{"formula": "mercury-doped GaSb (F-43m) with a dopant concentration of 5.5×10²⁰ atoms/cm³ (3.12% of the gallium replaced)", "case": "ordered neutral dopants, lattice constants fixed at pristine r2SCAN+rVV10 values", "xc": "r²SCAN", "remark": "not checked against measurements", "calculated lattice-strain contribution to the doping-induced band gap change [eV]": -0.035}
{"formula": "germanium (space group Fd-3m) with a substitutional sulfur concentration of 1.4×10²¹ atoms/cm³ (3.12 at.%)", "case": "neutral dopants in a periodic supercell, undoped r2SCAN lattice parameters", "xc": "r²SCAN", "remark": "not checked against measurements", "calculated lattice-strain contribution to the doping-induced band gap change [eV]": -0.029}
{"formula": "lead-doped GaSb (F-43m) with a dopant concentration of 5.5×10²⁰ atoms/cm³ (3.12% of the gallium replaced)", "case": "ordered neutral dopants, lattice constants fixed at pristine r2SCAN+rVV10 values", "xc": "r²SCAN", "remark": "not checked against measurements", "calculated lattice-strain contribution to the doping-induced band gap change [eV]": -0.098}